compound	space group	case	functional	remark	surface energy γ [J/m^2]
BONH2(021) slab	P-1, triclinic	-	r2SCAN+rVV10	-	0.16
CuLiSb(0001) slab	P63mc, hexagonal	terminated at a different atomic plane	r2SCAN	-	0.49
V2MnK2O7(101) slab	C2/c, monoclinic	-	r2SCAN+rVV10	-	0.65
(C2H6)(CH4)(HCl)2(PCl2F)	P-1	(3-10) surface	r2SCAN+rVV10	-	0.10
Cu2InBS4	I-4	(110) surface	r2SCAN	-	0.86
Al2NaKSb8(001) slab	Pmn21, orthorhombic	-	r2SCAN+rVV10	may be polar	0.55
Mo2BiRbO8(10-11) slab	P-3m1, trigonal	-	r2SCAN	-	0.29
Nb2Ta13(110) slab	P42/mnm, tetragonal	-	PBEsol	-	2.73
AlIn3LiP3TeS(011) slab	Imm2, orthorhombic	-	r2SCAN+rVV10	-	0.72
BiSn2Rh3(0001) slab	P-62m, hexagonal	-	r2SCAN	-	0.59
W8Pr4Si8C3(103) slab	P4/mmm, tetragonal	-	r2SCAN	-	1.78
UB12	Fm-3m	(111) surface	r2SCAN	-	3.18